Calculated properties

[HSE06 on r2SCAN geometries] a-InGaZnO (In:Ga:Zn = 1:2:1), In atom (neighbours O at 2.09, 2.09, 2.11, 2.19 and 2.24 Å; nearest metal Zn at 3.09 Å; 2.74 Å from the defect) at interstitial H (charge 0; as unbonded H; nearest metals Zn at 2.3 Å, Ga at 2.5 Å, Zn at 2.7 Å, Ga at 2.7 Å and In at 2.7 Å) (remark: a learned potential made the glass; this form is never the stable one in HSE06): site-projected s spin magnetisation (PAW sphere) = -0.003 electrons, p contribution to the atom's net spin in its projector augmented-wave (PAW) sphere = -0.002 electrons, d-orbital spin population in the atom's PAW sphere = 0.000 electrons
[r2SCAN+rVV10] β-Si3N4(0001) (NH2: 6.0 nm⁻², NH: 6.0 nm⁻²), band of the symmetric N-H stretch of NH2 bonded to Si (one mode per cell) at the reacting site after the step Mo(CO)6 → Mo(CO)5* + CO, cell area 1.5 nm² (remark: such values missed their lab check in r2SCAN+rVV10; the product may have lower forms): harmonic frequency = 3496 cm-1, anharmonic frequency (Morse estimate) = 3338 cm-1, harmonic frequency with H replaced by D = 2529 cm-1